{"formula": "GaTe monolayer supported on Nb(110)", "xc": "r2SCAN+rVV10 with HSE06 band edges", "remark": "this method failed a lab check: a barrier's change between two contacts, against spectra", "Schottky barrier height for electrons [eV]": 0.626, "Schottky barrier height for holes [eV]": 1.50}
{"formula": "I-43d Th3P4(110) on F-43m InP(110)", "xc": "r2SCAN+rVV10", "work of separation [J m-2]": 1.38, "shortest distance across the interface [Å]": 2.15, "interfacial dipole [eV]": -0.384}
{"formula": "SrHfO3(010) on RuS2(100)", "xc": "r2SCAN+rVV10 with HSE06 band edges", "valence band step from the substrate to the film [eV]": -1.23, "conduction band step from the substrate to the film [eV]": 2.76}
{"formula": "Rh3Si/HfO2 gate stack", "xc": "r2SCAN", "remark": "a learned potential made the glass; this method failed a lab check: effective work function on HfO₂", "effective workfunction Φ_eff [eV]": 4.54}
{"formula": "interface between Ag(001) and polar orthorhombic hafnia-type HfO2(210)", "xc": "r2SCAN+rVV10 with HSE06 band edges", "Schottky barrier height for electrons [eV]": 2.60}
{"formula": "Cu(110) deposited on KBiS2(10-14)", "xc": "r2SCAN+rVV10", "shortest distance across the interface [Å]": 2.27, "interfacial dipole [eV]": 1.40}
{"formula": "P63/mmc BN(0001) on R-3m RbLuO2(0001)", "xc": "r2SCAN+rVV10 with HSE06 band edges", "valence band step from the substrate to the film [eV]": -4.51, "conduction band step from the substrate to the film [eV]": -4.17}
{"formula": "TaC on BP(110)", "xc": "r2SCAN with HSE06 band edges", "remark": "this method failed a lab check: a barrier's change between two contacts on one III–V crystal; this method failed a lab check: a barrier's change between two nitrides or other such compounds on Si or Ge", "Schottky barrier height for electrons [eV]": 0.820, "Schottky barrier height for holes [eV]": 1.13}
{"formula": "Sc3In/Al2O3 gate stack", "xc": "r2SCAN", "remark": "a learned potential made the glass", "Φm,vac (separated metal slab) [eV]": 3.12, "work of separation W_sep without relaxation [J m-2]": 3.24}
{"formula": "TiO2(100) (P4_2/mnm) deposited on AgInTe2(001)", "xc": "r2SCAN+rVV10", "work of separation [J m-2]": 0.323, "shortest distance across the interface [Å]": 2.17, "interfacial dipole [eV]": -0.144}
{"formula": "hexagonal Co(0001) deposited on GaP(111)B", "xc": "r2SCAN+rVV10", "remark": "this method failed a lab check: work of separation", "work of separation [J m-2]": 2.90}
{"formula": "Ta(110) deposited on Ca2ZnN2(001), lattice match 3", "xc": "r2SCAN+rVV10", "shortest distance across the interface [Å]": 2.04, "interfacial dipole [eV]": 3.34}
{"formula": "ZrGe(001) deposited on MnTe(10-10)", "xc": "r2SCAN+rVV10", "remark": "this method failed a lab check: work of separation", "work of separation [J m-2]": 0.974}
{"formula": "interface between CuZn(110) and Y2SiO5(001)", "xc": "r2SCAN+rVV10 with HSE06 band edges", "Schottky barrier height for electrons [eV]": 2.84}
{"formula": "IrO2(100) deposited on SiC2N4(110)", "xc": "r2SCAN+rVV10", "remark": "this method failed a lab check: work of separation", "work of separation [J m-2]": 1.06}
{"formula": "bcc W(110) deposited on BeS(110)", "xc": "r2SCAN+rVV10", "remark": "this method failed a lab check: work of separation", "work of separation [J m-2]": 1.88}
{"formula": "Fm-3m Pt(100) on P-3m1 CaI2(0001), fit 2", "xc": "r2SCAN+rVV10", "remark": "this method failed a lab check: work of separation", "work of separation [J m-2]": 0.621}
{"formula": "LiZn(110) deposited on Cu(110), lattice match 2", "xc": "r2SCAN+rVV10", "work of separation [J m-2]": 2.71, "shortest distance across the interface [Å]": 2.44, "Φ(film) − Φ(substrate) [eV]": -0.825}
{"formula": "rhombohedral yttrium hafnium nitride Y5Hf3N8", "sg": "#166", "case": "partner: ZnO(10-10)", "xc": "a learned potential, on a structure that it relaxed and DFT didn't", "interfacial adhesion work W_adh with ZnO(10−10) (relaxed and evaluated with an ML potential, without DFT relaxation) [J m-2]": 1.41, "wetting ratio Wad/2γ with ZnO(10−10) (ML potential at its own optimized geometry, not DFT-optimized)": 0.45}
{"formula": "P63/mmc Ta2AlC(0001) on Pnma BiCuS2(001)", "xc": "r2SCAN+rVV10", "remark": "this method failed a lab check: work of separation", "work of separation [J m-2]": 3.16}
{"formula": "Ba2TaO4", "sg": "I4/mmm", "xc": "r2SCAN", "formation enthalpy [eV/atom]": -3.06}
{"formula": "F-43m AlSb(100) on I4/mmm Sr2TiO4(001)", "xc": "r2SCAN+rVV10 with HSE06 band edges", "valence band step from the substrate to the film [eV]": 3.20, "conduction band step from the substrate to the film [eV]": 1.22}
{"formula": "TiN(100) deposited on FeGa3(001)", "xc": "r2SCAN+rVV10", "remark": "this method failed a lab check: work of separation", "work of separation [J m-2]": 1.34}
{"formula": "PtO2(110) on cubic ZnS(110)", "xc": "r2SCAN+rVV10 with HSE06 band edges", "valence band step from the substrate to the film [eV]": 0.523, "conduction band step from the substrate to the film [eV]": -0.768}
{"formula": "NdHg(110) deposited on LaOF(001)", "xc": "r2SCAN+rVV10", "remark": "this method failed a lab check: work of separation", "work of separation [J m-2]": 1.27}
{"formula": "Fm-3m Al(100) on Fm-3m ScSe(100)", "xc": "r2SCAN+rVV10", "work of separation [J m-2]": 1.17, "shortest distance across the interface [Å]": 2.81, "Φ(film) − Φ(substrate) [eV]": 1.23}
{"formula": "GaO2H(100) deposited on KCl(100)", "xc": "r2SCAN+rVV10", "work of separation [J m-2]": 0.409, "shortest distance across the interface [Å]": 2.67, "interfacial dipole [eV]": 0.570}
{"formula": "SrBi2O4(100) on CuGaS2(110)", "xc": "r2SCAN+rVV10 with HSE06 band edges", "valence band step from the substrate to the film [eV]": -1.88, "conduction band step from the substrate to the film [eV]": -0.530}
{"formula": "Mg on a GaSb(110) substrate", "xc": "r2SCAN with HSE06 band edges", "remark": "this method failed a lab check: a barrier's change between two contacts on one III–V crystal; this method failed a lab check: a barrier's change between two nitrides or other such compounds on Si or Ge", "Schottky barrier height for electrons [eV]": 0.335, "Schottky barrier height for holes [eV]": 0.202, "experiment": "Mg on GaSb: Schottky barrier for electrons = 0.3 eV (300 K, n-type; average where reported values spread)"}
{"formula": "In0.125Ga0.875N/Al0.125Ga0.875N interface grown on GaN(0001)", "xc": "HSE06 with spin–orbit coupling", "remark": "this method failed a lab check: barrier for holes", "valence band step from the second layer to the first layer [eV]": 0.242}
{"formula": "W on a GaAs(001) substrate", "xc": "r2SCAN with HSE06 band edges", "remark": "this method failed a lab check: a barrier's change between two contacts on one III–V crystal; this method failed a lab check: a barrier's change between two nitrides or other such compounds on Si or Ge", "Schottky barrier height for electrons [eV]": 0.711, "Schottky barrier height for holes [eV]": 0.515, "experiment": "W on GaAs: Schottky barrier for electrons = 0.8 eV ((110) face, 300 K, n-type, atomically clean surface, photoresponse)"}
{"formula": "AgI(100) on TaON(11-1)", "xc": "r2SCAN+rVV10 with HSE06 band edges", "valence band step from the substrate to the film [eV]": 1.63, "conduction band step from the substrate to the film [eV]": 0.828}